L12 VPt3 by SevenNet-0 (machine-learned potential) => longitudinal speed of sound in a polycrystal 4.390 km/s, transverse speed of sound in a polycrystal 1.860 km/s, elastic Debye temperature 253.3 K
Co2AlGe (Fm-3m) by PET-OMat-S (machine-learned potential) => longitudinal speed of sound in a polycrystal 5.664 km/s, transverse speed of sound in a polycrystal 2.866 km/s, elastic Debye temperature 419.1 K
Ti2Ir6B (No. 225) by PET-OMat-S (machine-learned potential) => longitudinal speed of sound in a polycrystal 5.286 km/s, transverse speed of sound in a polycrystal 2.925 km/s, elastic Debye temperature 402.9 K
W2AuSe4 (No. 227) by PET-OMat-S (machine-learned potential) => longitudinal speed of sound in a polycrystal 3.303 km/s, transverse speed of sound in a polycrystal 1.110 km/s, elastic Debye temperature 133.6 K
Re3Ir (No. 221), on the lattice of Mn3Ir by r2SCAN meta-GGA => longitudinal speed of sound in a polycrystal 5.369 km/s, transverse speed of sound in a polycrystal 3.066 km/s, elastic Debye temperature 410.6 K
KBaHgSb (No. 215) by PET-OMat-S+D3(BJ) (machine-learned potential) => longitudinal speed of sound in a polycrystal 2.668 km/s, transverse speed of sound in a polycrystal 1.621 km/s, elastic Debye temperature 162.6 K
Pt3Ni2Al (No. 65) by DFT (PBEsol) => longitudinal speed of sound in a polycrystal 4.821 km/s, transverse speed of sound in a polycrystal 2.426 km/s, elastic Debye temperature 342.5 K
Ru (Fm-3m) by MACE-MPA-0 (machine-learned potential) => longitudinal speed of sound in a polycrystal 7.131 km/s, transverse speed of sound in a polycrystal 4.238 km/s, elastic Debye temperature 579.1 K [measured: Ru (A3, P63/mmc): Debye temperature 580 K; Ru (hcp, P63/mmc): longitudinal speed of sound 6.534 km/s, transverse speed of sound 3740 m/s]